DFT results

[mBEEF] VCoSi in P-62m, neutral vanadium-on-Co antisite, 27 atoms/cell (remark: doubtful): density of states within about 0.4 eV of the Fermi level = 0.652 states/eV per atom, spin polarisation near the Fermi level = 17.89 %, net spin moment of the cell = 7.118 μB, largest spin moment on one atom = 1.454 μB
[r2SCAN] MgCu2SbS4 in I-42m, substitutional Li impurity at the Cu site (Li(Cu)), 1 out of 8: density of states within about 0.4 eV of the Fermi level = 0.308 states/eV per atom